First-principles data

[r2SCAN+D3(BJ)] monoclinic CaBiAlO₄ (C2/m, monoclinic) (remark: doubtful: it includes the strain energy of another functional's geometry): formation energy per atom = -2.48 eV per atom
[DD-RSH-CAM] tetragonal LaScNb₂O₈ (I-4, tetragonal): calculated band gap = 6.39 eV
[MS-B86bl] hexagonal YHf₂Al₆ (P6/mmm, hexagonal): average volume per atom = 18.6 A^3/atom
[PET-OMAD-S (machine-learned potential)] CaZr2Ir2 (I4/mmm), +1.5% biaxial strain in the (001) plane: elastic strain energy = 4.144 meV/atom, mean in-plane stress (negative in compression) = 2.017 GPa